First-principles data

Compound & System & Functional & Remark & Average tail tilt angle from the surface normal [°] \\
\hline
bare wurtzite ZnO(10-10) & ordered monolayer of the thiol C11H24OS (R-SH → RS* + H*, R = 11-hydroxyundecyl, H* on a surface anion), molecules packed at 4.47 per nm², 3 to a cell & rev-vdW-DF2 & this kind of calculation missed its lab check; such tilts were far too large & 39.7 \\
(0001) plane of low quartz (α-SiO2) with a silanol number of 9.7 OH/nm² (all geminal) & ordered monolayer of the silanetriol C11H27NO3Si (O-H* + R-Si(OH)3 → O-Si(OH)2R* + H2O, R = 11-aminoundecyl), molecules packed at 3.25 per nm², 2 to a cell & rev-vdW-DF2 & this kind of calculation missed its lab check; such tilts were far too large; the silanes aren't cross-linked & 54 \\
uncovered (110) surface of TiO2 with the rutile structure & ordered monolayer of the alcohol C8H18O (R-OH → RO* + H*, R = octyl, H* on a surface anion), molecules packed at 3.49 per nm², 2 to a cell & rev-vdW-DF2 & this kind of calculation missed its lab check; sensitive to the slab's thickness; such tilts were far too large; protons moved, so the layer isn't quite the equation's product & 55 \\
bare Cu(100) & ordered monolayer of the thiol C11H22S (R-SH → RS* + ½ H2, R = undec-10-enyl), 5.26 molecules per nm², 2 per cell & rev-vdW-DF2 & this kind of calculation missed its lab check; without the metal adatoms that real thiolates bind; such tilts were far too large & 28.5 \\
bare TiN(100) & ordered monolayer of the sulfonic acid C6H6O3S (R-SO3H → RSO3* + ½ H2, R = phenyl), 3.2 molecules per nm², 2 per cell & rev-vdW-DF2 & this kind of calculation missed its lab check; such tilts were far too large & 45 \\
hydroxylated α-Al2O3(0001), with 15.3 bridging OH per nm² & ordered monolayer of the aminosilane C15H33NSi (O-H* + R-SiMe2(NMe2) → O-SiMe2R* + HNMe2, R = undec-10-enyl), 2.04 molecules per nm², 2 per cell & rev-vdW-DF2 & this kind of calculation missed its lab check; such tilts were far too large & 61.5 \\
clean monoclinic ZrO2(-111) & ordered monolayer of the carboxylic acid C13H10O2 (R-COOH → RCOO* + H*, R = biphenyl-4-yl, H* on a surface anion), molecules packed at 4.51 per nm², 2 to a cell & rev-vdW-DF2 & this kind of calculation missed its lab check; such tilts were far too large & 14 \\
bare tetragonal SrTiO3(001), TiO2-ended & ordered monolayer of the amine C12H27N (R-NH2 → RNH2*, R = dodecyl), molecules packed at 4.95 per nm², 3 to a cell & rev-vdW-DF2 & this kind of calculation missed its lab check; such tilts were far too large & 27.3 \\
bare (010) facet of the β polymorph of Ga2O3 & ordered monolayer of C6H6O (R-OH → RO* + H*, R = phenyl, H* on a surface anion), molecules packed at 4.37 per nm², 3 to a cell & rev-vdW-DF2 & this kind of calculation missed its lab check; such tilts were far too large & 19 \\